formula & symmetry & case & functional & isotropic part of the ¹⁷O hyperfine tensor [MHz] & ¹⁷O anisotropic HFCC A$_{aniso}$ (A∥ = A$_{iso}$ + 2A_aniso) [MHz] & quadrupolar coupling constant χ of oxygen-17 [MHz] & spin density integrated over the atom's Voronoi cell [electrons] \\
\hline
monoclinic HfO2 & P21/c & Co on Hf's site, charge -1, spin 2, about C1 symmetry, nucleus: O with 3 Hf at 2.12 to 2.21 Å and 1 Co at 2.26 Å, 2.26 Å from the atom with the most spin & PBEsol on HSE06 geometries & -9.15 & -3.23 & -1.27 & 0.075 \\